Within r²SCAN with semicore states, an O atom (bonded to 1 In, 1 Ga and 2 Zn at 1.85 to 2.44 Å) in amorphous InGaZnO4 (defect-free, quenched sample 3) (remark: such values missed their lab check; a learned potential made the glass) is found to have a ¹⁷O quadrupole coupling constant (C_Q) of 3.49 MHz.